Computed values

gas-phase formation of TaCl5 and CH4 from Ta(CH3)Cl4 and HCl by protonolysis | transition-state theory with Eckart tunneling on PBE0-D3(BJ)//ωB97X-D3(BJ) (remark: the same calculation in ωB97M-V missed its lab check on rates) | log10 k at 100 °C (high-pressure limit, k in cm³ molecule⁻¹ s⁻¹) -17.0 | log10 k at 200 °C (high-pressure limit, k in cm³ molecule⁻¹ s⁻¹) -16.3 | log10 k at 300 °C (high-pressure limit, k in cm³ molecule⁻¹ s⁻¹) -15.8 | log10 k at 400 °C (high-pressure limit, k in cm³ molecule⁻¹ s⁻¹) -15.4
V_O near the interface of orthorhombic HfO2 with its (100) face on amorphous SiO2, 3.0 Å into the amorphous SiO2 from interface 1, at a site bonded to 2 Si, Fermi level at the VBM of orthorhombic HfO2, against O2 molecules | HISS (remark: one site in one model; not checked against measurements) | defect formation energy in charge state +2 -0.05 eV | defect formation energy in charge state +1 3.36 eV | defect formation energy in charge state 0 5.79 eV
bare (-111) surface of monoclinic ZrO2, etch step *Zr + *OH + HBr(g) → *Zr-Br + H2O(g) (HBr turning OH into H2O; once the site has reacted with 1 HBr), surface unit cell of 1.33 nm² | rev-vdW-DF2//r²SCAN+rVV10 (remark: not checked against measurements; a higher saddle may lie on the way) | Ea,overall (largest rise from any state to a later one, incl. desorption) 0.42 eV
wurtzite gallium(III) nitride (space group P63mc, no. 186), S–vacancy complex (SN–VN), energetically preferred configuration in each charge state | HSE06 (remark: not checked against measurements) | relaxation volume in charge state 0 11.2 Å³ | slope of the defect formation energy versus biaxial strain in the (001) plane (tensile positive) for charge state 0 -134 meV/% | lowest slope of formation energy vs. tensile strain among defect orientations, uniaxial stress along [100], charge 0 -92 meV/% | rate of change of the formation energy with uniaxial-stress tensile strain along [100], q = 0, highest value over orientations 48 meV/%
polar orthorhombic (Pca21) Hf0.5Zr0.5O2 with Sc on 12.5% of the cation sites and compensating vacancies on 3.12% of the O sites, film orientation (001), biaxial strain +2%, one Hf14Zr14Sc4O62 SQS, switching path: uniform, via tetragonal | LDA (remark: the same calculation in r2SCAN+rVV10 missed its lab check; the tetragonal structure is distorted; real films switch at far lower fields) | ideal coercive field from the steepest point of the switching energy profile, forward 6.9 MV/cm | backward intrinsic coercive field (maximum-slope estimate from the switching path) 5.4 MV/cm
a shorted capacitor of polar (Pca21) Hf0.5Zr0.5O2 (001) between O-ended IrO2(100) electrodes, 8 cation planes thick, ordered alloy, rutile IrO2 strained to fit the film, abrupt single-domain model, polarization counted from cubic fluorite, with 1/2 O removed for each outermost cation at its top interface, polarized toward the top interface | r²SCAN+rVV10 (remark: not checked against measurements; an electrode reconstructed; the film became distorted at an interface; the reference film became distorted at an interface; includes any change in the interface's reconstruction) | energy relative to the stoichiometric interface (O2 reference at 0 K, uncorrected) 3.10 eV per O removed
CF4-adsorbed hydroxylated m-HfO2 (001) surface, 7.6 bridging OH groups/nm², molecular adsorption, coverage 0.95 nm⁻² | r²SCAN+rVV10 (remark: not checked against measurements) | E_ads (negative for stable adsorption) -0.32 eV
carbon (space group Fd-3m, no. 227), Al–N complex (AlC–NC), energetically preferred configuration in each charge state | HSE06 | (0/−) defect level above the top of the valence band 4.78 eV | pressure coefficient of the (0/-1) transition level relative to the valence band maximum 13 meV/GPa | pressure coefficient of the (0/-1) transition level relative to the conduction band, as depth below the CBM -8 meV/GPa
the reaction CN* → C* + N* on Pt(111) | optB88-vdW//rev-vdW-DF2 (remark: the same calculation in rev-vdW-DF2 missed its lab check; the saddle has no imaginary mode on a rigid slab; a much lower path may exist) | activation barrier relative to the adsorbed reactant 1.70 eV
intermediate in the aqueous cleavage of the Si-C bond of Si(OSiH3)2(OH)-CH3 (a cluster model of a low-k organosilicate) by OH⁻ with N(CH3)4⁺, 3 further explicit waters, etchant at 1 mol/L, its parts already together, associative path; at this point: adduct | ωB97M-V/SMD//B3LYP-D4 | WBI(Si–C_leaving) 0.77 | IAO net charge q(Si) of the central atom 1.75 e | IAO partial charge of the leaving carbon atom -0.91 e
the reaction RhCl(CO)2* + Al* → Rh(CO)2* + AlCl* on Al/Rh-terminated RhAl(110) precovered with 15.8 Al per nm², 1.01 nm² cell | harmonic transition-state theory on RPBE//rev-vdW-DF2 (remark: the surface itself rearranges; a bond is so stretched that an adsorbate may be little more than its pieces; an adsorbed state may be short-lived; it may split as it lands; no saddle, as the path falls straight to the products; may be too fast, as any rise to the separated fragments isn't counted) | base-10 logarithm of the per-site forward rate constant in s⁻¹ at 200 °C and unit coverages 13.0 | base-10 logarithm of the per-site forward rate constant in s⁻¹ at 300 °C and unit coverages 13.1 | base-10 logarithm of the per-site forward rate constant in s⁻¹ at 400 °C and unit coverages 13.1
amorphous In-Ga-Zn-O (In:Ga:Zn = 1:2:1), O atom (bonded to 2 In and 1 Zn at 1.91 to 2.09 Å), defect-free, melt-quenched sample 5 | LAK on r²SCAN geometries (remark: such values missed their lab check; a learned potential made the glass) | nuclear quadrupole coupling constant C_Q of ¹⁷O 4.22 MHz
wurtzite AlN (space group P63mc), Hf on Al's site next to Si on Al's site, charge +1, spin 1/2, about C1 symmetry, nucleus: Hf with 5 N at 2.02 to 2.76 Å, part of the defect and with the most spin | r²SCAN on HSE06 geometries (remark: hardly checked against measurements for such a metal; sensitive to the k-mesh; rough, as it's sensitive to the k-mesh; the orbital term is left out, and may be large; the isotropic part lacks core polarization) | Hf-177 isotropic HFCC 22.4 MHz | ¹⁷⁷Hf dipolar HFC A_dip (A∥ = A_iso + 2A_dip) -5.64 MHz
O-precovered Ru(0001) (0.25 ML, hcp sites, 2×2), C atom (in C2H5; bonded to 3 H and C) of reacted ZnEt2 (split into C2H5Zn (on Ru) and C2H5 (on Ru)), θ = 0.57 nm⁻² | r²SCAN ΔSCF on r²SCAN+rVV10 geometries (remark: not checked against measurements; other products may be lower) | ΔBE (C 1s, adsorbate-free surface WF added) vs. C bonded to 3 H and C in DEZn gas -0.78 eV | initial-state part of the C 1s shift (relative to C bonded to 3 H and C in gaseous ZnEt2, after adding the adsorbate-free surface's work function) 1.90 eV | final-state (screening) part of the C 1s shift (relative to C bonded to 3 H and C in gaseous ZnEt2, after adding the adsorbate-free surface's work function) -2.68 eV
surface reaction N(CH3)2* ⟶ CH3NCH2* + H* over Si-terminated MnP-type RhSi (011) (b < a < c) bearing 12.6 Si per nm² of precoverage, 1.58 nm² surface supercell | RPBE//rev-vdW-DF2 (remark: the surface itself rearranges; the search may have missed a lower arrangement of the layer; the barrier may be too low, as DFT didn't follow the whole path) | activation barrier relative to the adsorbed reactant 0.83 eV | activation barrier for the back reaction starting from separately adsorbed products 0.83 eV | change in apparent activation energy relative to the clean surface, both measured from the gas phase 0.29 eV
S-substituted GaP (F-43m, 3.12% S occupancy on the P site, 7.7×10²⁰ cm⁻³), regularly spaced neutral dopants, constrained to the pristine r2SCAN cell, no SO coupling | r²SCAN (remark: the same calculation in HSE06 missed its lab check) | calculated bandgap shift of the undoped host with the same number of added electrons and a uniform compensating background -0.009 eV
I adatom on Rh(111) with 2.5 Me-amd per nm² preadsorbed, 1.57 nm² cell, Me-amd: N,N'-dimethylacetamidinate | rev-vdW-DF2 | minimum bond length from adsorbed-species iodine to surface rhodium 2.70 Å
amorphous In-Ga-Zn-O (In:Ga:Zn = 2:3:1), Ga atom (neighbours O at 1.84, 1.87 and 1.98 Å; nearest metal Zn at 2.62 Å; 2.44 Å from the defect) with the most spin in its sphere at an O vacancy holding one H (charge 0; as H on metal; the missing O was bonded to 3 In; nearest metals In at 2.0 Å, In at 2.1 Å, Ga at 2.4 Å, In at 2.6 Å and Ga at 3.1 Å) | LAK on r²SCAN geometries (remark: not checked against measurements; a learned potential made the glass; it may ionize in a larger cell; the isotropic part lacks core polarization; this form is never the stable one in HSE06) | isotropic ⁶⁹Ga hyperfine interaction A_iso 2987 MHz | ⁶⁹Ga principal HFCC (smallest in magnitude) 2905 MHz | gallium-69 principal hyperfine parameter A of intermediate magnitude 2910 MHz | principal ⁶⁹Ga hyperfine coupling constant of largest magnitude 3147 MHz
adsorbed NiCl2 on NiAl(110) (mixed Al/Ni termination, Al precoverage 12.8 nm⁻²), 0.94 nm² surface supercell | rev-vdW-DF2 (remark: it may split as it lands) | Bader charge on the adsorbate (net) -2.93 e | ΔWF on adsorption 0.70 eV | maximum harmonic vibrational wavenumber of the adsorbate 305 cm-1
gaseous SiF3(Me-amd), name: (N,N'-dimethylacetamidinato)trifluorosilane | binary-encounter-Bethe (BEB) theory on G0W0 levels//ωB97X-D3(BJ) (remark: not checked against measurements) | electron-impact total ionization cross section (TICS) at 70 eV 19.6 Å² | electron-impact total ionization cross section (TICS) at 100 eV 19.9 Å² | electron-impact total ionization cross section (TICS) at 200 eV 16.8 Å² | electron-impact total ionization cross section (TICS) at 500 eV 10.4 Å² | electron-impact total ionization cross section (TICS) at 1000 eV 6.41 Å²
a-InZnO (In:Zn = 1:2), O atom (of a hydroxyl; neighbours Zn at 2.07 Å (which has 5 O), In at 2.25 Å (5 O), In at 2.26 Å (4 O); H at 0.993 Å; 0.99 Å from the defect) at interstitial H (charge -1; as a hydroxyl; nearest metals Zn at 2.4 Å, Zn at 2.4 Å, Zn at 2.4 Å, Zn at 2.4 Å and In at 2.5 Å) | r²SCAN (remark: not checked against measurements; a learned potential made the glass; it may ionize in a larger cell; metals trap two of the electrons, and in HSE06 such forms are almost never as stable as charge +1; without the cell's charged background, about 0.2 eV higher per unit of positive charge; with the core hole its sign may differ) | O 1s BE shift (initial state only) vs. mean O BE of the defect-free film 0.82 eV | initial-state oxygen 1s core-electron binding energy minus that of the same atom without the defect 0.64 eV
clean In0.5Ga0.5As(110) slab, C atom (bonded to 3 H and C) of intact adsorbed acetic acid, θ = 0.69 nm⁻² | PBEsol ΔSCF on r²SCAN+rVV10 geometries (remark: its lab check passed, but had no case like this; the alloy is an ordered stand-in) | C 1s binding energy (referenced to the vacuum level of the adsorbate-free surface, calibrated to one measured line) 290.63 eV
a Si dangling bond (backed by two Si and one O) with added CH3 near the interface of HfO2 on Si(001), 0.5 Å into the Si from interface 1, the upper (001) face of Si against HfO2 | HISS (remark: one site in one model; the site was built around H, so may be tight; a lower structure may be missing; not checked against measurements) | CH3 binding energy (positive = bound) vs. the free radical, charge state 0 before and after 2.88 eV | binding energy (positive if bound) relative to a free CH3 radical, Fermi level at the VBM of Si 2.46 eV | binding energy (positive if bound) relative to a free CH3 radical, Fermi level at mid-gap of Si 2.88 eV | binding energy (positive if bound) relative to a free CH3 radical, Fermi level at the CBM of Si 2.84 eV
alpha-aluminum oxide, substitutional Pb on the Al site (PbAl), charge 0, spin 1/2, about C3 symmetry, nucleus: Al with 6 O at 1.82 to 1.99 Å, 2.95 Å from the atom with the most spin, mean of 3 alike | HSE06 (remark: the isotropic part lacks core polarization) | smallest-magnitude principal component of A(²⁷Al) -3.66 MHz | aluminum-27 A-tensor principal value ranked second by magnitude -4.51 MHz | largest-magnitude principal component of A(²⁷Al) -4.89 MHz
Mo(C6H6)2 on Si-terminated tetragonal MoSi2(112) with 4.8 preadsorbed H atoms per nm², 1.65 nm² surface supercell | rev-vdW-DF2 | Bader charge on the adsorbate (net) 0.37 e | ΔWF on adsorption -1.28 eV | maximum harmonic vibrational wavenumber of the adsorbate 3096 cm-1
amorphous In-Ga-Zn oxide (In:Ga:Zn = 3:2:1), In atom (bonded to 6 O; 2.71 Å from the defect) at interstitial H (charge -1; as a hydroxyl; nearest metals Ga at 2.4 Å, In at 2.7 Å, Ga at 2.8 Å, Ga at 3.0 Å and Ga at 3.0 Å) | HSE06 on r²SCAN geometries (remark: such values missed their lab check, which had only other elements; a learned potential made the glass; metals trap two of the electrons, and in HSE06 such forms are almost never as stable as charge +1) | ¹¹⁵In C_Q -248 MHz
[Sc(C3H2O4)(OH)(H2O)4](aq), pentagonal bipyramidal, singlet, ligand bound by 2 carboxyl O; ligand, in any protonation state: malonate | B3LYP-D4/C-PCM with 12 explicit outer waters | avg. d(Sc–O_carboxyl) 2.155 Å | average Sc–OH bond length 2.026 Å | mean Sc–O(H2O) bond length 2.255 Å | number of H-bonds donated to outer-shell waters 8 | hydrogen-bond number NHB (donor: outer waters, acceptor: solute) 6
Si_Hf near the a-HfO2/a-In3GaZn2O8 interface, distance to interface 1 = 0.2 Å, in a-In3GaZn2O8, O coordination number 6 | TASK (remark: one site in one model; the glass itself may hold the carrier; includes a wider rearrangement of the stack; involves a charge at which the stack's own anions bond to each other; not converged with the cell's size; the same calculation in HSE06 missed its lab check) | defect level (+2/0) above EV of a-In3GaZn2O8 0.01 eV
amorphous In-Ga-Zn-O (In:Ga:Zn = 1:4:1), O atom (neighbours Ga at 1.79 Å (which has 4 O), Ga at 1.84 Å (4 O), Ga at 1.93 Å (5 O); 2.23 Å from the defect) at an O vacancy (charge +2; the missing O was bonded to 3 Ga; nearest metals Ga at 2.4 Å, Ga at 2.7 Å, Ga at 2.9 Å, Ga at 3.3 Å and Ga at 3.5 Å) | r²SCAN ΔSCF (remark: not checked against measurements; a learned potential made the glass; without the cell's charged background, about 0.2 eV higher per unit of positive charge) | O 1s XPS binding energy shift vs. the mean over O atoms in the defect-free film 1.01 eV
Si2CN4 (space group Aea2), Rh on C's site | HSE06 | highest stable charge state 1 e
a-InZnO (In:Zn = 1:3), O atom (bonded to 1 In and 3 Zn; 3.11 Å from the defect) at interstitial H (charge +1; as a hydroxyl; nearest metals Zn at 2.4 Å, Zn at 2.4 Å, Zn at 2.6 Å, Zn at 2.6 Å and In at 2.6 Å) | LAK on r²SCAN geometries (remark: such values missed their lab check; a learned potential made the glass) | nuclear quadrupole coupling constant C_Q of ¹⁷O -1.67 MHz
a-GaZnO (Ga:Zn = 5:1), O atom (bonded to 2 Ga and 1 Zn; 2.92 Å from the defect) at interstitial H (charge -1; as a hydroxyl; nearest metals Zn at 2.5 Å, Ga at 2.5 Å, Ga at 2.5 Å, Ga at 2.6 Å and Ga at 2.8 Å) | HSE06 on r²SCAN geometries (remark: such values missed their lab check; a learned potential made the glass; metals trap two of the electrons; includes a lasting rearrangement of the glass) | nuclear quadrupole coupling constant C_Q of ¹⁷O 5.31 MHz